Relaxed structures from a DFT study of an adlayer of Me-amd on Al-terminated Ni2Al3(10-11)

They can include metastable forms and reference structures, such as a clean host or a free molecule. Learned potentials proposed many of the starting structures, and made any amorphous part.

A slab (Al60C4H9N2Ni30), relaxed in rev-vdW-DF2 with the first 50 atoms held:
105
Lattice="11.7163 0 0 -5.5533 10.3166 0 0 0 27.5" pbc="T T F"
Al 5.361 1.13 6
Al 1.908 3.193 6
Al -1.546 5.256 6
Al 6.716 7.32 6
Al 3.262 9.383 6
Al 2.685 0.572 6.108
Al 8.154 1.882 6.054
Al -0.769 2.635 6.108
Al 4.7 3.946 6.054
Al 7.493 4.698 6.108
Al 1.246 6.009 6.054
Al 4.039 6.762 6.108
Al -2.208 8.072 6.054
Al 0.585 8.825 6.108
Al 6.055 10.136 6.054
Ni 9.837 0.777 7.418
Ni 6.383 2.841 7.418
Ni 2.929 4.904 7.418
Ni -0.524 6.967 7.418
Ni -3.978 9.031 7.418
Ni 7.162 0.221 7.528
Ni 3.708 2.284 7.528
Ni 0.254 4.348 7.528
Ni -3.2 6.411 7.528
Ni 5.063 8.474 7.528
Al 2.598 0.427 8.839
Al -0.856 2.49 8.839
Al 7.407 4.553 8.839
Al 3.953 6.617 8.839
Al 0.499 8.68 8.839
Al 5.391 1.179 8.892
Al 8.184 1.932 8.946
Al 1.937 3.243 8.892
Al 4.73 3.995 8.946
Al -1.517 5.306 8.892
Al 1.276 6.059 8.946
Al 6.746 7.369 8.892
Al -2.178 8.122 8.946
Al 3.292 9.433 8.892
Al 6.085 10.185 8.946
Ni 7.074 0.074 10.257
Ni 3.62 2.138 10.257
Ni 0.166 4.201 10.257
Ni -3.287 6.264 10.257
Ni 4.975 8.328 10.257
Ni 0.945 1.582 10.366
Ni 9.207 3.645 10.366
Ni 5.753 5.708 10.366
Ni 2.299 7.771 10.366
Ni -1.155 9.835 10.366
Al 8.099 1.819 11.638
Al 1.213 5.926 11.64
Al -2.249 7.986 11.632
Al 2.627 0.469 11.732
Al 5.433 1.226 11.738
Al -0.849 2.508 11.7
Al 1.954 3.293 11.749
Al 4.639 3.849 11.692
Al 7.411 4.572 11.716
Al 6.783 7.405 11.749
Al 0.516 8.688 11.71
Al 3.311 9.498 11.734
Al 6.005 10.045 11.652
Al -1.489 5.343 11.78
Al 3.973 6.663 11.755
Ni 0.843 1.393 13.187
Ni 9.096 3.453 13.222
Ni 5.623 5.551 13.208
Ni -3.936 9.107 13.237
Ni -1.273 9.64 13.188
Ni 9.889 0.878 13.258
Ni 6.404 2.949 13.296
Ni 3.01 4.949 13.257
Ni -0.463 7.049 13.283
Ni 2.195 7.559 13.257
Al 5.22 1.188 14.391
Al 7.924 1.535 14.375
Al -0.667 2.745 14.434
Al 2.036 3.098 14.423
Al 7.536 4.807 14.446
Al 1.072 5.634 14.375
Al 6.633 7.346 14.424
Al -2.402 7.772 14.395
Al 0.658 8.977 14.429
Al 3.333 9.326 14.392
Al 2.669 0.538 14.532
Al -1.565 5.241 14.494
Al 5.92 9.914 14.459
Al 4.662 3.87 14.694
Al 3.977 6.673 14.662
N 4.845 4.228 16.609
N 3.85 6.344 16.584
H 2.536 7.972 16.71
H 5.668 2.307 16.775
C 4.403 5.319 17.25
C 5.445 3.166 17.422
C 3.195 7.393 17.374
H 3.916 8.103 17.816
H 6.399 3.48 17.881
H 4.765 2.812 18.214
H 2.563 6.975 18.173
C 4.537 5.39 18.752
H 5.484 4.946 19.079
H 4.503 6.42 19.116
H 3.726 4.826 19.244

A slab (Al60C4H9N2Ni30), relaxed in rev-vdW-DF2 with the first 50 atoms held:
105
Lattice="11.7163 0 0 -5.5533 10.3166 0 0 0 27.5" pbc="T T F"
Al 5.361 1.13 6
Al 1.908 3.193 6
Al -1.546 5.256 6
Al 6.716 7.32 6
Al 3.262 9.383 6
Al 2.685 0.572 6.108
Al 8.154 1.882 6.054
Al -0.769 2.635 6.108
Al 4.7 3.946 6.054
Al 7.493 4.698 6.108
Al 1.246 6.009 6.054
Al 4.039 6.762 6.108
Al -2.208 8.072 6.054
Al 0.585 8.825 6.108
Al 6.055 10.136 6.054
Ni 9.837 0.777 7.418
Ni 6.383 2.841 7.418
Ni 2.929 4.904 7.418
Ni -0.524 6.967 7.418
Ni -3.978 9.031 7.418
Ni 7.162 0.221 7.528
Ni 3.708 2.284 7.528
Ni 0.254 4.348 7.528
Ni -3.2 6.411 7.528
Ni 5.063 8.474 7.528
Al 2.598 0.427 8.839
Al -0.856 2.49 8.839
Al 7.407 4.553 8.839
Al 3.953 6.617 8.839
Al 0.499 8.68 8.839
Al 5.391 1.179 8.892
Al 8.184 1.932 8.946
Al 1.937 3.243 8.892
Al 4.73 3.995 8.946
Al -1.517 5.306 8.892
Al 1.276 6.059 8.946
Al 6.746 7.369 8.892
Al -2.178 8.122 8.946
Al 3.292 9.433 8.892
Al 6.085 10.185 8.946
Ni 7.074 0.074 10.257
Ni 3.62 2.138 10.257
Ni 0.166 4.201 10.257
Ni -3.287 6.264 10.257
Ni 4.975 8.328 10.257
Ni 0.945 1.582 10.366
Ni 9.207 3.645 10.366
Ni 5.753 5.708 10.366
Ni 2.299 7.771 10.366
Ni -1.155 9.835 10.366
Al 8.099 1.819 11.637
Al 1.213 5.926 11.64
Al -2.249 7.986 11.632
Al 2.627 0.469 11.732
Al 5.433 1.226 11.738
Al -0.849 2.508 11.7
Al 1.954 3.293 11.749
Al 4.639 3.849 11.692
Al 7.411 4.572 11.715
Al 6.783 7.405 11.749
Al 0.516 8.688 11.71
Al 3.311 9.498 11.734
Al 6.005 10.046 11.652
Al -1.489 5.343 11.78
Al 3.973 6.663 11.755
Ni 0.843 1.393 13.187
Ni 9.097 3.453 13.222
Ni 5.623 5.551 13.207
Ni -3.936 9.107 13.237
Ni -1.273 9.64 13.188
Ni 9.889 0.878 13.258
Ni 6.404 2.949 13.296
Ni 3.01 4.949 13.257
Ni -0.463 7.049 13.283
Ni 2.195 7.559 13.257
Al 5.22 1.189 14.391
Al 7.924 1.534 14.374
Al -0.667 2.745 14.434
Al 2.037 3.098 14.424
Al 7.536 4.808 14.445
Al 1.072 5.634 14.375
Al 6.633 7.346 14.424
Al -2.401 7.772 14.395
Al 0.659 8.978 14.429
Al 3.334 9.326 14.392
Al 2.669 0.537 14.532
Al -1.565 5.241 14.494
Al 5.92 9.914 14.459
Al 4.663 3.87 14.694
Al 3.978 6.673 14.663
N 4.853 4.231 16.608
N 3.854 6.345 16.585
H 2.537 7.971 16.71
H 5.689 2.316 16.773
C 4.411 5.322 17.25
C 5.462 3.173 17.42
C 3.196 7.393 17.374
H 3.916 8.104 17.817
H 6.414 3.493 17.878
H 4.786 2.816 18.214
H 2.565 6.973 18.172
C 4.552 5.393 18.751
H 5.516 4.976 19.068
H 4.49 6.419 19.12
H 3.764 4.801 19.246

A slab (Al60C4H9N2Ni30), relaxed in rev-vdW-DF2 with the first 50 atoms held:
105
Lattice="11.7163 0 0 -5.5533 10.3166 0 0 0 27.5" pbc="T T F"
Al 5.361 1.13 6
Al 1.908 3.193 6
Al -1.546 5.256 6
Al 6.716 7.32 6
Al 3.262 9.383 6
Al 2.685 0.572 6.108
Al 8.154 1.882 6.054
Al -0.769 2.635 6.108
Al 4.7 3.946 6.054
Al 7.493 4.698 6.108
Al 1.246 6.009 6.054
Al 4.039 6.762 6.108
Al -2.208 8.072 6.054
Al 0.585 8.825 6.108
Al 6.055 10.136 6.054
Ni 9.837 0.777 7.418
Ni 6.383 2.841 7.418
Ni 2.929 4.904 7.418
Ni -0.524 6.967 7.418
Ni -3.978 9.031 7.418
Ni 7.162 0.221 7.528
Ni 3.708 2.284 7.528
Ni 0.254 4.348 7.528
Ni -3.2 6.411 7.528
Ni 5.063 8.474 7.528
Al 2.598 0.427 8.839
Al -0.856 2.49 8.839
Al 7.407 4.553 8.839
Al 3.953 6.617 8.839
Al 0.499 8.68 8.839
Al 5.391 1.179 8.892
Al 8.184 1.932 8.946
Al 1.937 3.243 8.892
Al 4.73 3.995 8.946
Al -1.517 5.306 8.892
Al 1.276 6.059 8.946
Al 6.746 7.369 8.892
Al -2.178 8.122 8.946
Al 3.292 9.433 8.892
Al 6.085 10.185 8.946
Ni 7.074 0.074 10.257
Ni 3.62 2.138 10.257
Ni 0.166 4.201 10.257
Ni -3.287 6.264 10.257
Ni 4.975 8.328 10.257
Ni 0.945 1.582 10.366
Ni 9.207 3.645 10.366
Ni 5.753 5.708 10.366
Ni 2.299 7.771 10.366
Ni -1.155 9.835 10.366
Al 8.111 1.795 11.622
Al 4.64 3.864 11.645
Al 1.198 5.928 11.628
Al -2.256 7.994 11.621
Al 6.011 10.05 11.646
Al 2.622 0.458 11.739
Al -0.842 2.506 11.708
Al 7.417 4.575 11.694
Al 3.962 6.637 11.726
Al 0.506 8.709 11.719
Al 5.429 1.22 11.751
Al 1.951 3.285 11.798
Al -1.499 5.339 11.781
Al 6.769 7.405 11.763
Al 3.316 9.466 11.765
Ni 9.869 0.847 13.245
Ni 0.867 1.415 13.23
Ni 6.454 2.931 13.218
Ni 9.088 3.448 13.179
Ni 5.644 5.525 13.193
Ni -0.48 7.041 13.248
Ni 2.177 7.589 13.195
Ni -3.946 9.1 13.242
Ni -1.298 9.634 13.237
Ni 2.974 4.956 13.299
Al -2.428 7.699 14.34
Al 5.299 1.142 14.43
Al 7.956 1.574 14.385
Al -0.747 2.671 14.444
Al 4.579 3.669 14.413
Al 7.549 4.789 14.438
Al 1.066 5.71 14.361
Al 5.896 9.902 14.418
Al -1.531 5.188 14.503
Al 4.038 6.78 14.492
Al 6.641 7.325 14.463
Al 0.611 8.905 14.473
Al 3.26 9.341 14.471
Al 2.651 0.519 14.589
Al 1.937 3.142 14.619
N 2.462 0.604 16.516
N 1.99 2.888 16.577
H -2.223 9.019 16.63
H 2.077 4.964 16.806
C 2.122 1.71 17.198
C -2.806 9.7 17.272
C 1.799 4.082 17.403
H -3.723 9.162 17.572
H 0.748 4.213 17.715
H -2.189 9.892 18.163
H 2.445 4.082 18.294
C 1.887 1.615 18.687
H 1.499 0.628 18.96
H 1.167 2.369 19.02
H 2.823 1.773 19.249

A slab (Al60C4H9N2Ni30), relaxed in rev-vdW-DF2 with the first 50 atoms held:
105
Lattice="11.7163 0 0 -5.5533 10.3166 0 0 0 27.5" pbc="T T F"
Al 5.361 1.13 6
Al 1.908 3.193 6
Al -1.546 5.256 6
Al 6.716 7.32 6
Al 3.262 9.383 6
Al 2.685 0.572 6.108
Al 8.154 1.882 6.054
Al -0.769 2.635 6.108
Al 4.7 3.946 6.054
Al 7.493 4.698 6.108
Al 1.246 6.009 6.054
Al 4.039 6.762 6.108
Al -2.208 8.072 6.054
Al 0.585 8.825 6.108
Al 6.055 10.136 6.054
Ni 9.837 0.777 7.418
Ni 6.383 2.841 7.418
Ni 2.929 4.904 7.418
Ni -0.524 6.967 7.418
Ni -3.978 9.031 7.418
Ni 7.162 0.221 7.528
Ni 3.708 2.284 7.528
Ni 0.254 4.348 7.528
Ni -3.2 6.411 7.528
Ni 5.063 8.474 7.528
Al 2.598 0.427 8.839
Al -0.856 2.49 8.839
Al 7.407 4.553 8.839
Al 3.953 6.617 8.839
Al 0.499 8.68 8.839
Al 5.391 1.179 8.892
Al 8.184 1.932 8.946
Al 1.937 3.243 8.892
Al 4.73 3.995 8.946
Al -1.517 5.306 8.892
Al 1.276 6.059 8.946
Al 6.746 7.369 8.892
Al -2.178 8.122 8.946
Al 3.292 9.433 8.892
Al 6.085 10.185 8.946
Ni 7.074 0.074 10.257
Ni 3.62 2.138 10.257
Ni 0.166 4.201 10.257
Ni -3.287 6.264 10.257
Ni 4.975 8.328 10.257
Ni 0.945 1.582 10.366
Ni 9.207 3.645 10.366
Ni 5.753 5.708 10.366
Ni 2.299 7.771 10.366
Ni -1.155 9.835 10.366
Al 8.106 1.804 11.62
Al 4.656 3.86 11.646
Al 1.203 5.922 11.622
Al -2.268 7.99 11.645
Al 6.007 10.054 11.628
Al 2.608 0.447 11.726
Al -0.848 2.519 11.719
Al 7.43 4.585 11.739
Al 3.967 6.633 11.709
Al 0.51 8.701 11.694
Al 5.414 1.215 11.763
Al 1.961 3.276 11.765
Al -1.479 5.347 11.751
Al 6.759 7.412 11.798
Al 3.309 9.466 11.781
Ni 9.882 0.851 13.249
Ni 0.822 1.399 13.194
Ni 6.416 2.909 13.242
Ni 9.064 3.444 13.237
Ni 2.961 4.974 13.245
Ni 5.675 5.542 13.231
Ni -0.453 7.057 13.218
Ni 2.18 7.574 13.179
Ni -1.264 9.651 13.193
Ni -3.934 9.082 13.299
Al 7.934 1.509 14.339
Al 4.542 3.712 14.419
Al -1.607 5.268 14.43
Al 1.049 5.701 14.385
Al 4.061 6.798 14.445
Al -2.33 7.795 14.413
Al 0.641 8.916 14.438
Al 5.875 9.837 14.362
Al 2.683 0.59 14.492
Al 5.286 1.135 14.463
Al -0.744 2.714 14.473
Al 1.906 3.151 14.47
Al 3.278 9.314 14.503
Al 7.46 4.645 14.589
Al 6.745 7.268 14.62
N 7.279 4.73 16.515
H 8.155 2.833 16.625
N 6.799 7.013 16.578
H -4.847 9.09 16.809
C 6.937 5.835 17.199
C 7.576 3.512 17.271
C 6.6 8.204 17.405
H 6.664 2.971 17.581
H 5.548 8.326 17.719
H 8.2 3.709 18.156
H 7.247 8.209 18.295
C 6.708 5.74 18.689
H 6.341 4.747 18.967
H 5.972 6.481 19.02
H 7.641 5.921 19.248

A slab (Al60C4H9N2Ni30), relaxed in rev-vdW-DF2 with the first 50 atoms held:
105
Lattice="11.7163 0 0 -5.5533 10.3166 0 0 0 27.5" pbc="T T F"
Al 5.361 1.13 6
Al 1.908 3.193 6
Al -1.546 5.256 6
Al 6.716 7.32 6
Al 3.262 9.383 6
Al 2.685 0.572 6.108
Al 8.154 1.882 6.054
Al -0.769 2.635 6.108
Al 4.7 3.946 6.054
Al 7.493 4.698 6.108
Al 1.246 6.009 6.054
Al 4.039 6.762 6.108
Al -2.208 8.072 6.054
Al 0.585 8.825 6.108
Al 6.055 10.136 6.054
Ni 9.837 0.777 7.418
Ni 6.383 2.841 7.418
Ni 2.929 4.904 7.418
Ni -0.524 6.967 7.418
Ni -3.978 9.031 7.418
Ni 7.162 0.221 7.528
Ni 3.708 2.284 7.528
Ni 0.254 4.348 7.528
Ni -3.2 6.411 7.528
Ni 5.063 8.474 7.528
Al 2.598 0.427 8.839
Al -0.856 2.49 8.839
Al 7.407 4.553 8.839
Al 3.953 6.617 8.839
Al 0.499 8.68 8.839
Al 5.391 1.179 8.892
Al 8.184 1.932 8.946
Al 1.937 3.243 8.892
Al 4.73 3.995 8.946
Al -1.517 5.306 8.892
Al 1.276 6.059 8.946
Al 6.746 7.369 8.892
Al -2.178 8.122 8.946
Al 3.292 9.433 8.892
Al 6.085 10.185 8.946
Ni 7.074 0.074 10.257
Ni 3.62 2.138 10.257
Ni 0.166 4.201 10.257
Ni -3.287 6.264 10.257
Ni 4.975 8.328 10.257
Ni 0.945 1.582 10.366
Ni 9.207 3.645 10.366
Ni 5.753 5.708 10.366
Ni 2.299 7.771 10.366
Ni -1.155 9.835 10.366
Al 8.113 1.791 11.634
Al 4.647 3.851 11.619
Al 1.199 5.928 11.648
Al 2.607 0.425 11.706
Al -0.854 2.508 11.689
Al 7.416 4.56 11.685
Al 3.977 6.66 11.73
Al -2.275 7.991 11.654
Al 0.509 8.691 11.71
Al 5.99 10.034 11.688
Al 5.418 1.213 11.764
Al 1.958 3.278 11.759
Al -1.491 5.354 11.761
Al 6.763 7.404 11.798
Al 3.312 9.477 11.788
Ni 0.862 1.448 13.148
Ni 5.631 5.507 13.142
Ni 9.915 0.865 13.236
Ni 9.085 3.491 13.174
Ni 2.951 4.939 13.238
Ni 2.23 7.587 13.24
Ni -1.243 9.642 13.198
Ni 6.46 2.896 13.252
Ni -0.504 7.068 13.283
Ni -3.987 9.126 13.307
Al 2.765 0.658 14.437
Al 8.051 1.605 14.413
Al -0.753 2.738 14.432
Al 4.54 3.622 14.368
Al 7.498 4.792 14.425
Al 1.064 5.743 14.419
Al -2.425 7.838 14.448
Al 5.404 1.086 14.466
Al 1.88 3.174 14.484
Al -1.594 5.268 14.464
Al 3.981 6.606 14.506
Al 6.598 7.335 14.539
Al 0.666 8.879 14.47
Al 3.356 9.361 14.53
Al 6.05 10.217 14.634
N 5.072 7.35 15.908
C 4.536 8.773 16.208
N 5.61 9.733 16.34
H 5.766 5.534 16.758
C 5.341 6.494 17.095
H 2.769 8.018 17.258
C 3.583 8.747 17.406
H -4.485 8.829 17.437
H 0.945 0.284 17.522
C -5.206 9.675 17.483
H 3.125 9.741 17.525
H 4.418 6.276 17.655
H 6.066 6.96 17.778
H 4.084 8.496 18.358
H 5.965 9.6 18.439

A slab (Al60C8H18N4Ni30), relaxed in rev-vdW-DF2 with the first 50 atoms held:
120
Lattice="11.7163 0 0 -5.5533 10.3166 0 0 0 27.5" pbc="T T F"
Al 5.361 1.13 6
Al 1.908 3.193 6
Al -1.546 5.256 6
Al 6.716 7.32 6
Al 3.262 9.383 6
Al 2.685 0.572 6.108
Al 8.154 1.882 6.054
Al -0.769 2.635 6.108
Al 4.7 3.946 6.054
Al 7.493 4.698 6.108
Al 1.246 6.009 6.054
Al 4.039 6.762 6.108
Al -2.208 8.072 6.054
Al 0.585 8.825 6.108
Al 6.055 10.136 6.054
Ni 9.837 0.777 7.418
Ni 6.383 2.841 7.418
Ni 2.929 4.904 7.418
Ni -0.524 6.967 7.418
Ni -3.978 9.031 7.418
Ni 7.162 0.221 7.528
Ni 3.708 2.284 7.528
Ni 0.254 4.348 7.528
Ni -3.2 6.411 7.528
Ni 5.063 8.474 7.528
Al 2.598 0.427 8.839
Al -0.856 2.49 8.839
Al 7.407 4.553 8.839
Al 3.953 6.617 8.839
Al 0.499 8.68 8.839
Al 5.391 1.179 8.892
Al 8.184 1.932 8.946
Al 1.937 3.243 8.892
Al 4.73 3.995 8.946
Al -1.517 5.306 8.892
Al 1.276 6.059 8.946
Al 6.746 7.369 8.892
Al -2.178 8.122 8.946
Al 3.292 9.433 8.892
Al 6.085 10.185 8.946
Ni 7.074 0.074 10.257
Ni 3.62 2.138 10.257
Ni 0.166 4.201 10.257
Ni -3.287 6.264 10.257
Ni 4.975 8.328 10.257
Ni 0.945 1.582 10.366
Ni 9.207 3.645 10.366
Ni 5.753 5.708 10.366
Ni 2.299 7.771 10.366
Ni -1.155 9.835 10.366
Al 8.118 1.822 11.635
Al 1.208 5.931 11.631
Al -2.258 8.002 11.631
Al 5.453 1.228 11.722
Al -0.846 2.498 11.7
Al 1.946 3.302 11.739
Al 4.639 3.847 11.694
Al 7.409 4.565 11.7
Al 6.793 7.405 11.739
Al 0.502 8.685 11.706
Al 3.305 9.51 11.722
Al 5.997 10.035 11.694
Al 2.638 0.472 11.756
Al -1.495 5.343 11.794
Al 3.974 6.673 11.756
Ni 0.878 1.387 13.203
Ni 9.093 3.454 13.229
Ni 3.016 4.95 13.241
Ni 5.614 5.556 13.203
Ni 2.188 7.552 13.242
Ni -3.979 9.128 13.241
Ni -1.295 9.632 13.242
Ni 9.921 0.873 13.284
Ni 6.428 2.959 13.284
Ni -0.47 7.058 13.291
Al 5.162 1.239 14.339
Al 7.902 1.46 14.337
Al 1.062 5.599 14.347
Al -2.481 7.715 14.346
Al 3.453 9.26 14.339
Al -0.633 2.773 14.402
Al 2.109 3.064 14.384
Al 7.55 4.883 14.403
Al 6.507 7.436 14.383
Al 0.714 9.04 14.39
Al -1.557 5.238 14.519
Al 2.627 0.42 14.686
Al 4.688 3.876 14.701
Al 3.934 6.638 14.685
Al 6 10.091 14.701
N 2.399 0.07 16.601
N 0.07 0.152 16.613
N 4.909 4.258 16.614
N 3.74 6.275 16.601
H 9.701 0.286 16.737
H 5.995 2.473 16.74
H 2.33 7.821 16.665
H -1.124 9.878 16.661
C 1.24 0.144 17.267
C 4.355 5.289 17.267
C 10.572 0.358 17.403
C 5.657 3.28 17.404
C 2.938 7.232 17.367
C -1.931 10.127 17.365
H 3.958 0.689 17.943
H 10.545 1.359 17.869
H 6.559 3.722 17.865
H 3.559 7.948 17.935
H -2.047 9.271 18.05
H 2.246 6.728 18.061
H 5.044 2.825 18.201
H 4.898 9.916 18.196
C 1.228 0.225 18.775
C 4.441 5.324 18.774
H 0.574 1.043 19.106
H 5.468 5.115 19.101
H 2.224 0.396 19.191
H 3.798 4.546 19.219
H 4.142 6.29 19.186
H -4.727 9.612 19.211

A slab (Al60C8H18N4Ni30), relaxed in rev-vdW-DF2 with the first 50 atoms held:
120
Lattice="11.7163 0 0 -5.5533 10.3166 0 0 0 27.5" pbc="T T F"
Al 5.361 1.13 6
Al 1.908 3.193 6
Al -1.546 5.256 6
Al 6.716 7.32 6
Al 3.262 9.383 6
Al 2.685 0.572 6.108
Al 8.154 1.882 6.054
Al -0.769 2.635 6.108
Al 4.7 3.946 6.054
Al 7.493 4.698 6.108
Al 1.246 6.009 6.054
Al 4.039 6.762 6.108
Al -2.208 8.072 6.054
Al 0.585 8.825 6.108
Al 6.055 10.136 6.054
Ni 9.837 0.777 7.418
Ni 6.383 2.841 7.418
Ni 2.929 4.904 7.418
Ni -0.524 6.967 7.418
Ni -3.978 9.031 7.418
Ni 7.162 0.221 7.528
Ni 3.708 2.284 7.528
Ni 0.254 4.348 7.528
Ni -3.2 6.411 7.528
Ni 5.063 8.474 7.528
Al 2.598 0.427 8.839
Al -0.856 2.49 8.839
Al 7.407 4.553 8.839
Al 3.953 6.617 8.839
Al 0.499 8.68 8.839
Al 5.391 1.179 8.892
Al 8.184 1.932 8.946
Al 1.937 3.243 8.892
Al 4.73 3.995 8.946
Al -1.517 5.306 8.892
Al 1.276 6.059 8.946
Al 6.746 7.369 8.892
Al -2.178 8.122 8.946
Al 3.292 9.433 8.892
Al 6.085 10.185 8.946
Ni 7.074 0.074 10.257
Ni 3.62 2.138 10.257
Ni 0.166 4.201 10.257
Ni -3.287 6.264 10.257
Ni 4.975 8.328 10.257
Ni 0.945 1.582 10.366
Ni 9.207 3.645 10.366
Ni 5.753 5.708 10.366
Ni 2.299 7.771 10.366
Ni -1.155 9.835 10.366
Al 8.118 1.822 11.635
Al 1.208 5.931 11.631
Al -2.258 8.002 11.631
Al 5.453 1.228 11.722
Al -0.846 2.498 11.7
Al 1.946 3.302 11.739
Al 4.639 3.847 11.694
Al 7.409 4.565 11.7
Al 6.793 7.406 11.739
Al 0.502 8.685 11.707
Al 3.305 9.51 11.722
Al 5.997 10.035 11.694
Al 2.638 0.472 11.755
Al -1.495 5.343 11.794
Al 3.974 6.673 11.755
Ni 0.878 1.387 13.203
Ni 9.093 3.454 13.229
Ni 3.016 4.95 13.241
Ni 5.614 5.557 13.203
Ni 2.188 7.552 13.242
Ni -3.979 9.129 13.241
Ni -1.295 9.633 13.242
Ni 9.921 0.873 13.284
Ni 6.428 2.96 13.284
Ni -0.47 7.058 13.291
Al 5.163 1.24 14.339
Al 7.902 1.461 14.337
Al 1.062 5.6 14.347
Al -2.48 7.716 14.347
Al 3.453 9.26 14.339
Al -0.632 2.773 14.402
Al 2.11 3.066 14.383
Al 7.55 4.884 14.402
Al 6.508 7.437 14.383
Al 0.714 9.041 14.39
Al -1.557 5.239 14.519
Al 2.626 0.422 14.685
Al 4.688 3.876 14.701
Al 3.935 6.639 14.685
Al 6 10.092 14.701
N 2.398 0.082 16.601
N 0.069 0.158 16.613
N 4.915 4.262 16.613
N 3.743 6.277 16.601
H 9.699 0.277 16.738
H 6.012 2.483 16.737
H 2.332 7.822 16.666
H -1.125 9.888 16.666
C 1.239 0.16 17.266
C 4.361 5.293 17.266
C 10.57 0.364 17.402
C 5.673 3.29 17.402
C 2.942 7.234 17.367
C -1.932 10.148 17.367
H 3.959 0.719 17.932
H 10.535 1.37 17.857
H 6.574 3.738 17.858
H 3.563 7.951 17.934
H 2.251 6.731 18.063
H -2.048 9.302 18.065
H 5.066 2.833 18.202
H 4.903 9.93 18.203
C 1.229 0.261 18.773
C 4.453 5.33 18.773
H 0.566 1.077 19.094
H 5.486 5.137 19.095
H 2.223 0.448 19.185
H 3.824 4.543 19.221
H 4.142 6.292 19.186
H -4.716 9.65 19.223

A slab (Al60C8H18N4Ni30), relaxed in rev-vdW-DF2 with the first 50 atoms held:
120
Lattice="11.7163 0 0 -5.5533 10.3166 0 0 0 27.5" pbc="T T F"
Al 5.361 1.13 6
Al 1.908 3.193 6
Al -1.546 5.256 6
Al 6.716 7.32 6
Al 3.262 9.383 6
Al 2.685 0.572 6.108
Al 8.154 1.882 6.054
Al -0.769 2.635 6.108
Al 4.7 3.946 6.054
Al 7.493 4.698 6.108
Al 1.246 6.009 6.054
Al 4.039 6.762 6.108
Al -2.208 8.072 6.054
Al 0.585 8.825 6.108
Al 6.055 10.136 6.054
Ni 9.837 0.777 7.418
Ni 6.383 2.841 7.418
Ni 2.929 4.904 7.418
Ni -0.524 6.967 7.418
Ni -3.978 9.031 7.418
Ni 7.162 0.221 7.528
Ni 3.708 2.284 7.528
Ni 0.254 4.348 7.528
Ni -3.2 6.411 7.528
Ni 5.063 8.474 7.528
Al 2.598 0.427 8.839
Al -0.856 2.49 8.839
Al 7.407 4.553 8.839
Al 3.953 6.617 8.839
Al 0.499 8.68 8.839
Al 5.391 1.179 8.892
Al 8.184 1.932 8.946
Al 1.937 3.243 8.892
Al 4.73 3.995 8.946
Al -1.517 5.306 8.892
Al 1.276 6.059 8.946
Al 6.746 7.369 8.892
Al -2.178 8.122 8.946
Al 3.292 9.433 8.892
Al 6.085 10.185 8.946
Ni 7.074 0.074 10.257
Ni 3.62 2.138 10.257
Ni 0.166 4.201 10.257
Ni -3.287 6.264 10.257
Ni 4.975 8.328 10.257
Ni 0.945 1.582 10.366
Ni 9.207 3.645 10.366
Ni 5.753 5.708 10.366
Ni 2.299 7.771 10.366
Ni -1.155 9.835 10.366
Al 8.118 1.822 11.635
Al 1.208 5.931 11.631
Al -2.258 8.002 11.631
Al 5.453 1.228 11.722
Al -0.846 2.498 11.7
Al 1.946 3.302 11.739
Al 4.64 3.847 11.694
Al 7.409 4.565 11.7
Al 6.793 7.405 11.739
Al 0.502 8.685 11.706
Al 3.305 9.51 11.722
Al 5.997 10.035 11.694
Al 2.638 0.472 11.756
Al -1.495 5.343 11.794
Al 3.974 6.673 11.756
Ni 0.878 1.387 13.203
Ni 9.093 3.454 13.229
Ni 3.016 4.95 13.241
Ni 5.614 5.557 13.203
Ni 2.188 7.552 13.242
Ni -3.979 9.128 13.241
Ni -1.295 9.632 13.241
Ni 9.921 0.873 13.284
Ni 6.428 2.959 13.284
Ni -0.47 7.058 13.291
Al 5.162 1.239 14.339
Al 7.902 1.46 14.337
Al 1.062 5.599 14.347
Al -2.481 7.715 14.346
Al 3.454 9.26 14.339
Al -0.632 2.773 14.402
Al 2.11 3.064 14.384
Al 7.55 4.883 14.403
Al 6.508 7.437 14.383
Al 0.715 9.04 14.389
Al -1.557 5.239 14.519
Al 2.627 0.42 14.686
Al 4.688 3.876 14.701
Al 3.935 6.638 14.686
Al 6 10.092 14.701
N 2.4 0.07 16.601
N 0.071 0.153 16.613
N 4.909 4.258 16.614
N 3.741 6.276 16.601
H 9.702 0.292 16.737
H 6 2.476 16.738
H 2.336 7.827 16.665
H -1.123 9.877 16.66
C 1.241 0.144 17.267
C 4.354 5.288 17.267
C 10.573 0.362 17.403
C 5.658 3.281 17.404
C 2.941 7.234 17.367
C -1.931 10.125 17.364
H 3.959 0.687 17.943
H 10.548 1.364 17.868
H 6.557 3.724 17.868
H 3.562 7.947 17.938
H -2.047 9.268 18.048
H 2.245 6.732 18.059
H 5.044 2.822 18.198
H 4.898 9.921 18.196
C 1.229 0.226 18.775
C 4.439 5.321 18.774
H 0.58 1.05 19.104
H 5.468 5.121 19.101
H 2.225 0.39 19.192
H 3.803 4.537 19.217
H 4.131 6.284 19.188
H -4.734 9.617 19.212
